First-principles data

| crystal | symmetry | case | method | remark | result |
|---|---|---|---|---|---|
| tetragonal Pt2CuZn | P4/mmm, No. 123 | Zn_Pt⁰, 32-site supercell | OFR2 | - | DOS within ~0.4 eV of EF 0.446 states/eV per atom |
| monoclinic Sc3AsSe | P21/m, No. 11 | - | SG4 | - | E_form -1.24 eV per atom |
| rhombohedral YNiCuZn | R3m, No. 160 | (11-20) facet, 4.1 Å thick layer | DFT-LDA | - | DOS within ~0.2 eV of EF 0.530 states/eV per atom |
| purple plague (AuAl2) | Fm-3m | Mg substituting for Al, 1 in 32 | r2SCAN+SOC | doubtful | DOS within ~0.4 eV of EF 0.310 states/eV per atom |
| monoclinic PbMnBr4 | P2/m, No. 10 | - | SevenNet-0+D3(BJ) (machine-learned potential) | - | lowest optical-branch frequency at the BZ center (negative for an imaginary mode) 40.74 cm^-1 |
| monoclinic ordered In0.5Ga0.5S | Cm, No. 8 | - | rev-vdW-DF2 | doubtful: it relaxed to a cell whose proportions differ from the given one's by over 8% | E_form -0.63 eV per atom |
| monoclinic Ga4Al2P3Sb3 | Pm, No. 6 | V_P⁰ (site 1 of 3), 24-atom cell, chemical potentials of the pure elements | DFT-LDA | doubtful: it includes the strain energy of another functional's geometry | formation enthalpy 3.16 eV |
| triclinic NiV2F12 | P-1, No. 2 | 2D slab, 1 layer thick | r2SCAN meta-GGA | - | highest spin moment of any atom 1.755 μB |
| rhombohedral RhNiCu2 | R-3m, No. 166 | (11-20) facet, 5.1 Å thick layer | r2SCAN meta-GGA | - | magnetic moment 0.41 μ_B/atom |
| tetragonal cadmium gallium oxide | P-42m, No. 111 | Ge_Ga, 1 in every 8 substituted | PET-OMat-S (machine-learned potential) | - | substitutional energy 0.98 eV |
| monoclinic Bi2YInO6 | Pc, No. 7 | - | HSE06 hybrid DFT | - | calculated energy band gap 4.18 eV |
| tetragonal Hf4C3N | P4/mmm, No. 123 | - | r2SCAN meta-GGA | - | lattice parameter a 3.259 angstrom; unit-cell edge length c 9.245 angstrom; theoretical density 12.92 g/cm^3; mean nearest-neighbor separation 2.286 angstrom; shortest nearest-neighbor distance 2.271 angstrom |
| tetragonal Ba2Au5Ge3 | P-4m2, No. 115 | - | r2SCAN+SOC | - | DOS within ~0.4 eV of EF 0.327 states/eV per atom |
| rhombohedral Ba2SrZn2Ga2 | R-3m, No. 166 | - | DFT (PBEsol) | - | bulk modulus K 18 GPa |
| Ti6CuTeSe | P-6 | - | HSE06 hybrid DFT | - | E_form -0.51 eV per atom |
| Ga2Al3P3Sb2 | Imm2 | (010) surface, 10.1 Å film | r2SCAN meta-GGA | - | specific surface energy 0.86 J/m² |
| rhombohedral TiZrTaSe6 | R3, No. 146 | 2D slab, 1 layer thick | rVV10 | - | cleavage energy Ecl 0.44 J/m² |
| Pd2Ni | C2/m | Ag substituting for Pd (12-fold site), 1 in 24 | DFT (PBEsol) | - | substitutional energy 0.22 eV |
| Sc4Ru3Si | - | (110) thin film, ≈9-Å-thick layer, indices in the ordered crystal's lattice basis | HSE06 hybrid DFT | - | workfunction 4.04 eV |
| tetragonal Rb2CdCl2Br2 | I4/mmm, No. 139 | Cu_i⁰, 35-site supercell | N12 | doubtful | net magnetic moment of the simulation cell (spin only) 0.001 μB; highest spin moment of any atom 0.000 μB |
| In2Se | - | (001) film, about 9 Å thick, with Tl for the outermost In | HSE12s | - | DOS within ~0.2 eV of EF 0.187 states/eV per atom |
| tetragonal HfPd6Al | P4/mmm, No. 123 | V_Al⁰, 32-atom cell, chemical potentials of the pure elements | r2SCAN+SOC | - | formation enthalpy 3.72 eV |
| rhombohedral AlPSe3 | R3, No. 146 | 2D slab, 1 layer thick | rVV10 | - | harmonic mean of the directional hole effective masses 0.349 m₀ |
| tetragonal Rb2TeO2F4 | I4/m, No. 87 | (1 0 1) facet, 15.3 Å thick layer | SevenNet-l3i5 (machine-learned potential) | - | specific surface energy 0.11 J/m² |
| anti-NiAs-type niobium(III) nitride | - | Pb_Nb, 1 in every 18 substituted | DFT (PBEsol) | - | substitutional energy 6.39 eV |
| orthorhombic MgYRh | Pnma, No. 62 | (0 1 0) facet, 8.1 Å thick layer | optB88-vdW | - | calculated energy band gap 0.00 eV |
| trigonal Al2B2P3As | P3m1, No. 156 | (11-20) facet, 5.3 Å thick layer | HSE06 hybrid DFT | - | IP 5.32 eV |
| O1-nickel(IV) oxide | - | Be_O, 1 in every 18 substituted | HSE06+D3 | - | lattice parameter a 2.776 angstrom; unit-cell edge length c 4.542 angstrom; mean dopant–neighbour distance over the 3 closest atoms 1.573 angstrom; volume change per atom 0.981 % |
| orthorhombic Zr2CoNi2PdGe3 | Amm2, No. 38 | - | HSE06 hybrid DFT | - | E_form -0.59 eV per atom |
| rhombohedral Ti2Ru4PtAl3 | R3m, No. 160 | - | DFT (PBEsol) | - | DOS within ~0.4 eV of EF 0.367 states/eV per atom |
| cubic Ra2ScPtO6 | Fm-3m, No. 225 | Ir_Pt, 1 in every 4 substituted | HSE06 hybrid DFT | doubtful | DOS spin polarization near EF -76.95 %; net magnetic moment of the simulation cell (spin only) 5 μB |
| HfNbAg | - | (100) thin film, roughly 8 Å in thickness, outermost Ag sites occupied by Cu | r2SCAN meta-GGA | - | DOS within ~0.2 eV of EF 0.785 states/eV per atom |